Calculated properties

- amorphous ternary oxide containing indium and zinc in a mole ratio of 1 to 3, Zn atom (bonded to 4 O; to 5 O without the defect; 2.65 Å from the defect) at interstitial H (charge -1; as a hydroxyl; nearest metals Zn at 2.5 Å, Zn at 2.6 Å, Zn at 2.7 Å, Zn at 2.7 Å and Zn at 2.8 Å): r2SCAN (remark: not checked against measurements; a learned potential made the glass; it may ionize in a larger cell; metals trap two of the electrons, and in HSE06 such forms are almost never as stable as charge +1; includes a lasting rearrangement of the glass; without the cell's charged background, about 0.2 eV higher per unit of positive charge; with the core hole its sign may differ) initial-state Zn 1s core-level shift (CLS) from the mean Zn binding energy in the defect-free film -0.40 eV, Zn 1s binding energy shift in the initial-state approximation, relative to the same atom without the defect -0.18 eV
- low-density amorphous structure of InGaZnO4 at 5.53 grams per cubic centimetre, Zn atom (bonded to 4 O; 2.32 Å from the defect) at two interstitial H from a split H2 (charge 0; as one H on metal and a hydroxyl; the metals nearest to either H are Zn at 1.7 Å, Zn at 1.7 Å, Zn at 2.3 Å, Ga at 2.4 Å and Ga at 2.6 Å): r2SCAN (remark: not checked against measurements; a learned potential made the glass; with the core hole its sign may differ) initial-state Zn 1s core-level shift (CLS) from the mean Zn binding energy in the defect-free film 0.13 eV, Zn 1s binding energy shift in the initial-state approximation, relative to the same atom without the defect 0.50 eV
- amorphous In-Zn oxide (In:Zn = 2:1), Zn atom (bonded to 4 O; 3.97 Å from the defect) at interstitial H (charge +1; as a hydroxyl; nearest metals Zn at 2.5 Å, In at 2.6 Å, In at 2.6 Å, Zn at 2.7 Å and In at 2.8 Å): r2SCAN (remark: not checked against measurements; a learned potential made the glass; without the cell's charged background, about 0.2 eV higher per unit of positive charge; with the core hole its sign may differ) initial-state Zn 1s core-level shift (CLS) from the mean Zn binding energy in the defect-free film -0.17 eV, Zn 1s binding energy shift in the initial-state approximation, relative to the same atom without the defect 0.05 eV
- amorphous ternary oxide containing indium and zinc in a mole ratio of 1 to 2, Zn atom (bonded to 4 O; 2.74 Å from the defect) at an O vacancy (charge 0; the missing O was bonded to 2 In and 2 Zn; nearest metals Zn at 1.7 Å, In at 2.1 Å, In at 2.1 Å, Zn at 2.7 Å and Zn at 3.3 Å): r2SCAN (remark: not checked against measurements; a learned potential made the glass; it may ionize in a larger cell; with the core hole its sign may differ) initial-state Zn 1s core-level shift (CLS) from the mean Zn binding energy in the defect-free film 0.12 eV, Zn 1s binding energy shift in the initial-state approximation, relative to the same atom without the defect 0.11 eV